First-principles data

* monoclinic NaKH2Se2 [Pm, #6]: revPBE hole mass (harmonic mean over directions) 0.817 m_e
* monoclinic Zn2MgO3 [C2/m, #12], -1.5% biaxial strain in the (001) plane: DFT-PBEsol (remark: doubtful) hole mass (harmonic mean over directions) 0.928 m_e
* Cu2O [Pn-3m], -1.2% biaxial strain in the (110) plane: DFT-r2SCAN hole mass (harmonic mean over directions) 0.431 m_e, energy relative to the unstrained cell 0.568 meV/atom, mean in-plane stress, positive in tension -0.514 GPa; vs observed: unstrained Cu2O (Pn-3m): hole mass = 0.58 m_e (cyclotron resonance)
* tetragonal Au4LaCsO8 [I-4, #82]: DFT-PBEsol (remark: doubtful) hole mass (harmonic mean over directions) 4.427 m_e